crystal; case; functional; remark; NQCC of ¹¹⁵In [MHz]; quadrupole asymmetry parameter; atomic spin population (Voronoi partitioning) [electrons]; net s-electron spin within the atom's projector augmented-wave sphere [electrons]; p contribution to the site's PAW-sphere spin magnetisation [electrons]
cubic In2O3; Hf(In)-Zn(In), charge +1, spin 1/2, on the In site with 6 O at a mean 2.19 Å and the In site with 6 O at a mean 2.19 Å, about C1 symmetry, nucleus: In with 6 O at 2.16 to 2.24 Å, 2.24 Å from the atom with the most spin; HSE06 hybrid DFT; a lower, rearranged state exists; 156; 0.30; -0.004; -0.003; -0.004